{"formula": "aqueous half-reaction [Ru(HO2)(H2O)5]³⁺ + e⁻ ⇌ [Ru(HO2)(H2O)5]²⁺", "case": "ligand, in any protonation state: peroxide", "xc": "r²SCAN-D4/SMD//B3LYP-D4 with no outer waters and a literature proton hydration energy", "remark": "the same calculation in ωB97M-V/SMD missed its lab check; the method's mean absolute error on like measurements is 0.26 V; a structure keeps a stray imaginary mode; a ligand is largely a radical, so the oxidation state is only formal", "standard reduction potential vs. SHE [V]": 1.63}
{"formula": "the aqueous half-reaction [Cu(NO3)2(H2O)4] + e⁻ ⇌ [Cu(NO3)2(H2O)2]⁻ + 2 H2O", "case": "ligand, in any protonation state: nitrate", "xc": "r²SCAN-D4/SMD//B3LYP-D4 with 12 explicit outer waters", "remark": "the method's mean absolute error on like measurements is 0.30 V", "standard reduction potential vs. SHE [V]": -0.01}